B1 scandium arsenide / DFT (PBEsol) / shear modulus: 58 GPa / Young's modulus: 143 GPa
Ba$_2$NCl (space group R-3m, no. 166) / an optimally tuned hybrid (PBE-based) / optimally tuned short-range exact-exchange fraction: 11.3 % / second central moment of the Wannier function used in the tuning procedure: 3.62 Å²
Li$_3$Ag (space group Fm-3m, no. 225) / DFT (r2SCAN) / magnetic moment per atom: 0.0 μ_B/atom
(11-20) HgGa$_4$Sb$_4$Te surface (space group R3m, no. 160) / band alignment in G0W0 (on r2SCAN's bands) / ionisation energy of the most stable surface (G₀W₀): 5.20 eV / G0W0 electron affinity: 4.76 eV